Relaxed structures from a DFT study of the reaction O-Zr(NEtMe)3* + N2H4 → O-Zr(NEtMe)2(NHNH2)* + HNEtMe (co-reactant's ligand exchange; following O-H* + Zr(NEtMe)4 → O-Zr(NEtMe)3* + HNEtMe; the grafted Zr is bonded to one O and one OH of the surface) on α-cristobalite SiO2(101) with 4.9 single silanols per nm²

They can include metastable forms, forms that only their symmetry keeps from distorting, and reference structures, such as a clean host or a free molecule. Many lattices were held, and may come from another functional. Learned potentials proposed many of the starting structures, and made any amorphous part.

A slab (6 C, 34 H, 4 N, 64 O, 32 Si and 1 Zr atoms), relaxed in r2SCAN+rVV10 with the first 40 atoms held:
141
Lattice="12.8567 0 0 -2.0524 12.6918 0 0 0 27.5" pbc="T T F"
H 7.08 2.814 6
H 3.353 5.987 6
H -0.375 9.16 6
H 8.755 12.333 6
H 1.73 0.184 6.474
H 10.859 3.357 6.474
H 7.132 6.53 6.474
H 3.405 9.703 6.474
O 5.86 1.102 7.332
O 2.133 4.275 7.332
O 11.262 7.448 7.332
O 7.535 10.621 7.332
Si 6.589 2.542 7.355
Si 2.862 5.715 7.355
Si -0.866 8.888 7.355
Si 8.264 12.061 7.355
Si 2.254 0.295 7.843
O 9.267 0.518 7.773
Si 11.383 3.467 7.843
O 5.539 3.691 7.773
Si 7.656 6.64 7.843
O 1.812 6.864 7.773
Si 3.929 9.813 7.843
O 10.941 10.037 7.773
O 0 2.816 7.898
O 9.129 5.989 7.898
O 5.402 9.162 7.898
O 1.675 12.335 7.898
Si 5.232 0.017 8.345
O 2.383 1.84 8.29
Si 1.505 3.19 8.345
O 11.512 5.013 8.29
Si 10.634 6.363 8.345
O 7.785 8.186 8.29
Si 6.907 9.536 8.345
O 4.058 11.358 8.29
O 7.806 2.577 8.414
O 4.078 5.75 8.414
O 0.351 8.923 8.414
O 9.481 12.096 8.414
Si 9.102 1.72 8.848
Si 5.381 4.892 8.844
O 10.409 2.672 8.866
O 6.68 5.854 8.865
Si 1.652 8.066 8.856
O 2.957 9.017 8.867
Si 10.777 11.239 8.854
O -0.773 12.189 8.868
O 5.305 0.699 9.785
O 10.679 7.003 9.823
O 6.841 10.188 9.838
O 1.565 3.75 9.87
O 8.883 1.142 10.339
O 5.2 4.293 10.327
O 1.471 7.491 10.36
O 10.537 10.686 10.356
O 1.803 11.65 11.097
Si 4.569 0.413 11.18
O 9.224 5.302 11.196
O 0.075 2.101 11.279
Si 0.947 3.471 11.34
Si 10.017 6.713 11.258
O 5.482 8.527 11.329
Si 6.248 9.958 11.327
O 3.535 1.61 11.465
O 8.989 7.905 11.614
O -0.032 4.721 11.673
O 5.234 11.113 11.834
Si 9.383 1.338 11.863
Si 5.668 4.492 11.859
Si 1.935 7.715 11.898
Si 11.078 10.833 11.877
O -0.292 10.232 11.981
O 10.838 0.672 12.06
O 7.154 3.897 12.113
O 9.548 2.902 12.249
O 5.785 6.062 12.23
O 3.4 7.086 12.174
O 5.723 0.507 12.307
Si 8.702 4.273 12.34
O 2.063 9.276 12.275
Si 1.239 10.678 12.287
Si 12.366 1.061 12.387
O 11.176 6.686 12.384
Si 4.954 7.432 12.4
O 7.489 9.956 12.369
O -1.696 12.378 12.354
O 2.04 3.376 12.54
Si 8.77 9.049 12.737
O 8.328 0.616 12.845
Si 3.449 2.564 12.793
O 4.626 3.705 12.793
Si -0.334 5.869 12.767
O 10.078 9.993 12.846
O 0.886 6.929 12.855
Si 4.957 12.361 12.853
O 1.429 11.45 13.662
O 8.924 4.97 13.806
O 12.458 1.759 13.864
O 5.194 8.01 13.918
O 3.578 1.679 14.106
H 6.453 2.432 14.14
H 9.842 4.956 14.119
H 6.133 8.104 14.147
O -0.678 5.169 14.204
O 8.371 8.326 14.153
H -0.363 4.262 14.306
H 8.71 7.429 14.275
O 4.483 12.005 14.34
H 0.374 1.528 14.393
H 1.802 0.423 14.973
Zr 2.426 12.596 14.981
H 4.626 10.655 15.107
H 7.612 1.655 15.223
C 6.767 2.34 15.18
H 3.832 9.179 15.228
H 7.083 3.33 15.535
H -0.605 10.696 15.459
H 10.752 11.63 15.542
H 4.844 2.418 15.794
N 4.11 10 15.774
C 1.732 0.073 16.011
N 5.644 1.813 15.976
C -1.133 11.473 16.019
N 3.041 10.857 16.205
H 4.725 9.691 16.53
N 1.045 12.639 16.517
H 1.198 0.857 16.581
H 2.407 10.303 16.769
H -1.318 11.109 17.033
H 7.932 1.024 17.38
C 5.923 1.85 17.426
H 4.587 12.513 17.56
H 6.257 2.861 17.706
C 6.963 0.827 17.844
H 4.977 1.661 17.94
C 1.086 12.311 17.92
H 0.629 11.335 18.152
H 2.12 12.273 18.272
H 2.597 0.369 18.521
H 7.101 0.857 18.927
